r2SCAN+rVV10 gives the reaction Al* + 3 F* + Zn(C2H5)2(g) → Al vacancy + AlF2(C2H5)(g) + ZnF(C2H5)(g) at a top Al atom (originally bonded to 5 F) on amorphous AlF3 model (1.39 nm² cell) (remark: this method missed its lab check on which materials etch; one site of one small amorphous model) a total reaction energy per atom removed of 4.94 eV. HSE06-D3(BJ)//r2SCAN+rVV10 gives the etch reaction ZrF4(s) + 2 CO(g) → ZrF4(CO)2(g) of bulk crystalline ZrF4 [C2/c] (remark: only r2SCAN+rVV10 has a lab check's verdict) a total reaction energy per atom removed of 1.76 eV. r2SCAN+rVV10 gives the etch reaction Ru(s) + 2 CO(g) → Ru(CO)2(g) of bulk-phase Ru [P63/mmc] a total reaction energy per atom removed of 2.22 eV. HSE06-D3(BJ)//r2SCAN+rVV10 predicts that the etch reaction ZnF2(s) + HBr(g) → ZnFBr(g) + HF(g) of bulk ZnF2 [P42/mnm] (remark: only r2SCAN+rVV10 has a lab check's verdict) has a total reaction energy per atom removed of 1.66 eV. rev-vdW-DF2//r2SCAN+rVV10 gives the reaction Al* + 3 F* + 3 HCOOH(g) → Al vacancy + Al(HCOO)3(g) + 3 HF(g) at a top Al atom (originally bonded to 2 O and 2 F) on amorphous Al2O3 surface with an F coverage of 7.2 nm⁻² (1.11 nm² cell) (remark: r2SCAN+rVV10 missed its lab check on which materials etch; one patch of a glass that a learned potential made; the surface is metastable, as it has a lower form) a total reaction energy per atom removed of 2.78 eV. RPBE//r2SCAN+rVV10 gives the reaction Zr* + 4 F* + 3 HCOOH(g) → Zr vacancy + ZrF(HCOO)3(g) + 3 HF(g) at a top Zr atom (originally bonded to already come out onto the surface, 6.4 Å from its site, and has 6 F) on fluorinated monoclinic ZrO2(-111), with 18.0 F per nm² (in a rebuilt form of the surface, 1.33 nm² cell) (remark: r2SCAN+rVV10 missed its lab check on which materials etch; the surface has many rebuilt forms, and lower ones may exist; the surface is metastable, as it has a lower form) a total reaction energy per atom removed of 2.20 eV. HSE06-D3(BJ)//r2SCAN+rVV10 predicts that the reaction Hf* + 4 F* + C2H6(g) → Hf vacancy + HfF3(C2H5)(g) + HF(g) at a top Hf atom (originally bonded to 6 F) on HfF4(100) (1.52 nm² cell) (remark: r2SCAN+rVV10 missed its lab check on which materials etch) has a total reaction energy per atom removed of 5.46 eV. HSE06-D3(BJ)//r2SCAN+rVV10 predicts that the etch reaction ZnO(s) + 2 HCl(g) + 2 PMe3(g) → ZnCl2(PMe3)2(g) + H2O(g) of bulk ZnO [P63mc] (remark: only r2SCAN+rVV10 has a lab check's verdict) has a total reaction energy per atom removed of -2.20 eV. r2SCAN+rVV10 predicts that the reaction Zr* + 4 F* + SiCl4(g) → Zr vacancy + ZrF3Cl(g) + SiFCl3(g) at a top Zr atom (originally bonded to 6 F) on β-ZrF4(100) slab (1.54 nm² cell) (remark: this method missed its lab check on which materials etch) has a total reaction energy per atom removed of 3.10 eV. HSE06-D3(BJ)//r2SCAN+rVV10 predicts that the reaction Hf* + 4 F* + 3 SiBr4(g) → Hf vacancy + HfFBr3(g) + 3 SiFBr3(g) at a top Hf atom (originally bonded to 6 F) on amorphous HfOF2 (1.39 nm² cell) (remark: r2SCAN+rVV10 missed its lab check on which materials etch; one site of one small amorphous model) has a total reaction energy per atom removed of 1.65 eV. rev-vdW-DF2//r2SCAN+rVV10 predicts that the reaction Sc* + 3 F* + Sn(acac)2(g) → Sc vacancy + ScF2(acac)(g) + SnF(acac)(g) at a top Sc atom (originally bonded to 5 F) on ScF3(100) at its fivefold site (1.62 nm² cell) (remark: r2SCAN+rVV10 missed its lab check on which materials etch; the vacancy's form may be peculiar to r2SCAN+rVV10) has a total reaction energy per atom removed of 3.97 eV. ωB97M-V//r2SCAN+rVV10 gives the reaction Al* + 3 F* + 3 SiCl4(g) → Al vacancy + AlCl3(g) + 3 SiFCl3(g) at a top Al atom (originally bonded to 4 F and 2 O) on amorphous AlOF model (in a rebuilt form of the surface, 1.39 nm² cell) (remark: r2SCAN+rVV10 missed its lab check on which materials etch; one site of one small amorphous model) a total reaction energy per atom removed of 4.49 eV. ωB97M-V//r2SCAN+rVV10 predicts that the reaction In* + 3 F* + 2 SiI4(g) → In vacancy + InFI2(g) + 2 SiFI3(g) at a top In atom (originally bonded to 3 O and 3 F) on fluorinated In2O3(111) surface of the bixbyite phase at a F coverage of 3.4 nm⁻² (1.78 nm² cell) (remark: r2SCAN+rVV10 missed its lab check on which materials etch) has a total reaction energy per atom removed of 3.51 eV. rev-vdW-DF2//r2SCAN+rVV10 predicts that the reaction Hf* + 4 F* + CO(g) → Hf vacancy + HfF4(CO)(g) at a top Hf atom (originally bonded to 5 F and 1 O) on amorphous HfO2 surface with an F coverage of 6.7 nm⁻² (1.19 nm² cell) (remark: not checked against measurements; one patch of a glass that a learned potential made; the surface is metastable, as it has a lower form) has a total reaction energy per atom removed of 3.12 eV. RPBE//r2SCAN+rVV10 predicts that the reaction Y* + 3 F* + 3 H2(g) → Y vacancy + YH3(g) + 3 HF(g) at a top Y atom (originally bonded to 8 F) on (010) facet of YF3 (1.66 nm² cell) (remark: r2SCAN+rVV10 missed its lab check on which materials etch) has a total reaction energy per atom removed of 10.62 eV. RPBE//r2SCAN+rVV10 predicts that the reaction Mg* + 2 Cl* + HNMe2(g) → Mg vacancy + MgCl(NMe2)(g) + HCl(g) at a top Mg atom (originally bonded to 5 Cl) on (10-14) facet of MgCl2 (1.56 nm² cell) (remark: r2SCAN+rVV10 missed its lab check on which materials etch) has a total reaction energy per atom removed of 3.57 eV. HSE06-D3(BJ)//r2SCAN+rVV10 predicts that the reaction Ga* + 3 F* + 2 NH3(g) → Ga vacancy + GaF3(NH3)2(g) at a top Ga atom (originally bonded to 5 F) on GaF3(01-12) surface at its five-coordinated site (2.01 nm² cell) (remark: not checked against measurements) has a total reaction energy per atom removed of 1.66 eV. r2SCAN+rVV10 gives the etch reaction Rh(s) + 2 Hacac(g) → Rh(acac)2(g) + H2(g) of bulk Rh [Fm-3m] a total reaction energy per atom removed of 1.92 eV. HSE06-D3(BJ)//r2SCAN+rVV10 predicts that the etch reaction MgO(s) + 2 HCl(g) + NH3(g) → MgCl2(NH3)(g) + H2O(g) of bulk crystalline MgO [Fm-3m] (remark: only r2SCAN+rVV10 has a lab check's verdict) has a total reaction energy per atom removed of 0.35 eV. rev-vdW-DF2//r2SCAN+rVV10 gives the reaction In* + 3 F* + SiCl4(g) → In vacancy + InF2Cl(g) + SiFCl3(g) at a top In atom (originally bonded to 6 F) on InF3(01-12) (1.17 nm² cell) (remark: r2SCAN+rVV10 missed its lab check on which materials etch) a total reaction energy per atom removed of 3.20 eV. HSE06-D3(BJ)//r2SCAN+rVV10 gives the reaction Ni* + 2 Cl* + Hacac(g) → Ni vacancy + NiCl(acac)(g) + HCl(g) at a top Ni atom (originally bonded to 5 Cl) on (10-14) facet of NiCl2 (1.44 nm² cell) (remark: r2SCAN+rVV10 missed its lab check on which materials etch) a total reaction energy per atom removed of 3.03 eV. rev-vdW-DF2//r2SCAN+rVV10 gives the etch reaction AgCl(s) + SMe2(g) → AgCl(SMe2)(g) of bulk AgCl [Fm-3m] (remark: only r2SCAN+rVV10 has a lab check's verdict) a total reaction energy per atom removed of 0.61 eV. r2SCAN+rVV10 gives the reaction Pd* + 2 Cl* + CO(g) → Pd vacancy + PdCl2(CO)(g) at a top Pd atom (originally bonded to 4 Cl) on (110) surface of α-PdCl2 (1.55 nm² cell) (remark: not checked against measurements) a total reaction energy per atom removed of 3.40 eV. rev-vdW-DF2//r2SCAN+rVV10 gives the reaction Cd* + 2 F* + 2 Hhfac(g) → Cd vacancy + Cd(hfac)2(g) + 2 HF(g) at a top Cd atom (originally bonded to 7 F) on (111) facet of CdF2 (1.50 nm² cell) (remark: r2SCAN+rVV10 missed its lab check on which materials etch) a total reaction energy per atom removed of 2.92 eV.